cubic Laves phase CaIr2; revPBE; density of states within about 0.4 eV of the Fermi level: 0.885 states/eV per atom
sodium niobium sulfide NaNbS3 (R3m); PBE; lattice constant a: 6.847 Å; lattice constant c: 8.714 Å; density: 2.986 g/cm³; mean distance to the nearest neighbour: 2.441 Å; mean distance from Na to its 12 nearest neighbours: 3.486 Å
PdCoOSe (R3m), (11-20) facet, film thickness 9.5 Å; PBE; mean distance to the nearest neighbour: 2.025 Å; distance between the film's outermost nuclei: 9.179 Å; shortest distance between two atoms: 1.771 Å
barium zinc oxide (BaZnO2) (P3121), (10-10) facet, film thickness 6.8 Å; PBEsol; calculated smallest direct gap: 1.991 eV